{"formula": "In2GaP2As", "sg": "Cm, No. 8", "case": "neutral phosphorus antisite on the arsenic site (P(As)), supercell size: 36 atoms, reference: pure elements", "xc": "r2SCAN", "E_f [eV]": 0.0}